Calculated properties

[hybrid DFT (HSE06)] 15R-SiC, tellurium replacing silicon (site 4 of 5), site fraction 1/35: computed widest gap near the Fermi level = 1.924 eV, computed gap between filled and empty levels = 0.479 eV [measured: undoped SiC (15R, R3m): band gap = 2.99 eV]
[DFT (r2SCAN)] TiSi2C3 [Cm], gallium replacing silicon (site 1 of 4), site fraction 1/16: net spin moment of the cell = 1 μB, largest spin moment on one atom = 0.320 μB
[HSE06+D3(BJ)] CdAt2 [R-3m], neutral Cd interstitial, 24-atom cell: computed widest gap near the Fermi level = 1.092 eV, computed gap between filled and empty levels = 0.000 eV
[WC] Ag6SnSb [P4/mmm], neutral tin vacancy defect, 32-atom supercell, elemental reference states (remark: doubtful: it includes the strain energy of another functional's geometry): formation energy = 1.56 eV
[DFT (r2SCAN)] Au3In2Sb [C2/m] (remark: doubtful): density of states within about 0.4 eV of the Fermi level = 0.367 states/eV per atom
[hybrid DFT (HSE06)] VRu3Te6 [R-3]: computed band gap = 0.00 eV
[hybrid DFT (HSE06)] Ta6CrGa [Pm-3]: volume = 17.2 Å³/atom
[r2SCAN0] Ba2PoMnO6 [Fm-3m] (remark: not the ground state): largest spin moment on one atom = 3.142 μB
[hybrid DFT (HSE06)] Ti3Mo5 [C2/m]: density of states within about 0.2 eV of the Fermi level = 0.782 states/eV per atom
[DFT (r2SCAN)] Ti5Ru4Zn [P4/mmm], neutral zinc antisite on the titanium site (site 3 of 3), 40-atom supercell, elemental reference states: formation energy = 0.98 eV
[DFT-PBEsol] CaZn3Al [I4mm], (100) surface, 8.3 Å film: surface energy = 1.05 J/m2
[DFT (r2SCAN)] Au6CuIn2 [P4_2/mnm]: lattice constant a = 8.885 Å, lattice constant c = 4.023 Å, density = 15.42 g/cm³, mean distance to the nearest neighbour = 2.832 Å, shortest distance between two atoms = 2.744 Å